{"compound": "Mn2S3", "space_group": "C2/m", "method": "DFT (r2SCAN)", "ρλ figure of merit along the worst transport axis [×10⁻¹⁶ Ω m²]": 54.4, "spin polarization of the current [%]": 100}
{"compound": "Ni5Pt7", "space_group": "C2", "method": "DFT (r2SCAN)", "ρλ figure of merit along the worst transport axis [×10⁻¹⁶ Ω m²]": 11.8, "spin polarization of the current [%]": 41}
{"compound": "Al3La2Si4", "space_group": "Cmce", "method": "DFT (r2SCAN)", "ρλ figure of merit along the worst transport axis [×10⁻¹⁶ Ω m²]": 48.4}
{"compound": "Ir2Mg2Zn", "space_group": "Immm", "method": "DFT (r2SCAN)", "ρλ figure of merit along the worst transport axis [×10⁻¹⁶ Ω m²]": 52.5}
{"compound": "BiMnSbO6", "space_group": "P42nm", "method": "r2SCAN+U", "ρλ figure of merit along the worst transport axis [×10⁻¹⁶ Ω m²]": 164}
{"compound": "Cr2MnGeN", "space_group": "I4/mcm", "method": "DFT (r2SCAN)", "ρλ figure of merit along the worst transport axis [×10⁻¹⁶ Ω m²]": 15.4, "spin polarization of the current [%]": 8}
{"compound": "NdCo2P2", "space_group": "I4/mmm", "method": "DFT (r2SCAN)", "ρλ figure of merit along the worst transport axis [×10⁻¹⁶ Ω m²]": 17.0, "spin polarization of the current [%]": 33}
{"compound": "CrFe7", "space_group": "I4/mmm", "method": "DFT (r2SCAN)", "ρλ figure of merit along the worst transport axis [×10⁻¹⁶ Ω m²]": 18.1, "spin polarization of the current [%]": 7}